ωB97X-D3(BJ) run on gaseous [(GaF3)2]⁺, doublet, cation of: gallium trifluoride dimer finished: Hirshfeld charge on each Ga atom = 0.87 e, least positive Hirshfeld charge on one F atom = -0.20 e, most positive Hirshfeld charge on one F atom = -0.02 e, Hirshfeld spin population on each Ga atom = 0.01, lowest Hirshfeld spin population on one F atom = 0.00, highest Hirshfeld spin population on one F atom = 0.49
ωB97X-D3(BJ) run on gaseous [(GaH3)2]⁻, doublet, rearranged, anion of: gallium trihydride dimer finished: Hirshfeld charge on each Ga atom = 0.06 e, Hirshfeld charge on each H atom = -0.19 e, Hirshfeld spin population on each Ga atom = 0.40, Hirshfeld spin population on each H atom = 0.04